DFT results

When Pb2HfNbO6 (No. 123) ([001] axis strained uniaxially by +0.5%) is calculated with DFT (PBEsol), the mean ε_trans is -0.120 %.

We ran r2SCAN meta-GGA on Ba3Zr2TiO9 (No. 123) ([110] axis strained uniaxially by -0.5%) and found that its mean ε_trans is 0.122 %.

When InGa2ScN4 (No. 156) ([0001] axis strained uniaxially by -0.5%) is calculated with DFT (PBEsol), the mean ε_trans is 0.139 %.

We ran DFT (PBEsol) on InGa2As2Sb (No. 156) ([1-100] axis strained uniaxially by -1.2%) and found that its mean ε_trans is 0.304 %.

We ran DFT (PBE) on Cd5HgZn2Se8 (No. 156) ([0001] axis strained uniaxially by -2%) and found that its mean ε_trans is 0.633 %.

We ran r2SCAN meta-GGA on B11 TiCu ([110] axis strained uniaxially by -1.5%) and found that its mean ε_trans is 0.465 %.

We ran DFT (PBE) on tetragonal Mn2Sb (P4/nmm) (+1.5% uniaxial strain along [001]) and found that its mean ε_trans is -0.309 %.

When W3MoO12 (I4mm) (-0.8% uniaxial strain along [001]) is calculated with r2SCAN meta-GGA, the mean ε_trans is 0.131 %.

We ran DFT-LDA on Mg2TiGeO6 (No. 146) ([0001] axis strained uniaxially by -1%) and found that its mean ε_trans is 0.212 %.

When TiSiC2 (R3m) (-1.6% uniaxial strain along [0001]) is calculated with DFT (PBEsol), the mean ε_trans is 0.375 %.

When Ba2La2MnO6 (I4/mmm) (-1% uniaxial strain along [110]) is calculated with DFT (PBEsol), the mean ε_trans is 0.369 %.

We ran DFT (PBEsol) on ScGaO3 (P63/mmc) (+1% uniaxial strain along [0001]) and found that its mean ε_trans is -0.304 %.